Computed values

gaseous GaCl2(Me-amd) (name: dichloro(N,N'-dimethylacetamidinato)gallium) was studied in ωB97M-V//ωB97X-D3(BJ), where its Ga 4s AO contribution to the excess-electron MO (rearranged anion) equals 33 %, its Ga 4p AO contribution to the excess-electron MO (rearranged anion) equals 25 %, its Cl 3p AO contribution to the excess-electron MO (rearranged anion) equals 21 %, its N 2p AO contribution to the excess-electron MO (rearranged anion) equals 8 %, its attached-electron orbital fraction outside the space of occupied free-atom shells at the rearranged anion geometry equals 7 % and its r_rms of the excess-electron orbital (rearranged anion) equals 2.1 angstrom.
Within ωB97M-V//ωB97X-D3(BJ), gaseous Ga(EtCp)Me (name: (ethylcyclopentadienyl)(methyl)gallium) is found to have a Ga 4s AO contribution to the excess-electron MO (rearranged anion) of 36 %, a Ga 4p AO contribution to the excess-electron MO (rearranged anion) of 27 %, a C 2p AO contribution to the excess-electron MO (rearranged anion) of 26 %, a C 2s AO contribution to the excess-electron MO (rearranged anion) of 4 %, an attached-electron orbital fraction outside the space of occupied free-atom shells at the rearranged anion geometry of 4 % and a r_rms of the excess-electron orbital (rearranged anion) of 2.0 angstrom.